Calculated properties

According to PBEsol ΔSCF on r2SCAN+rVV10 geometries, a surface Mo atom (bonded to 10 Mo, and to Cl of the adsorbate; level with the adsorbate-free surface's top heavy atom; one of 3 alike) beside adsorbed atomic Cl on bare Mo(110) slab (coverage 0.89 × 10¹⁴ cm⁻²) has a Mo 3d5/2 core-level binding energy (CLBE, Fermi-level reference, aligned to one measured peak) of 227.73 eV and a Mo 3d5/2 BE shift from the substrate signal of -0.16 eV.
According to PBEsol ΔSCF on r2SCAN+rVV10 geometries, a Mo atom (in ClMoO2; bonded to 2 O and Cl, and to 2 N of the surface) of the adsorbed product of the step N-H* + MoO2Cl2 → N-MoO2Cl* + HCl on GaN(10-10) with one NH2 adsorbed at each top-layer Ga site and one H at each top-layer N site (coverage 1.01 × 10¹⁴ cm⁻²) (remark: its lab check passed, but had no case like this; its calibration, in a metal, may not carry over; the product may have lower forms; less sure, as electrons probably drifted into a level that the hole pulls down; functionals disagree widely; less sure for a transition metal in a compound) has a Mo 3d5/2 binding energy (referenced to the vacuum level of the adsorbate-free surface, calibrated to one measured line) of 235.30 eV.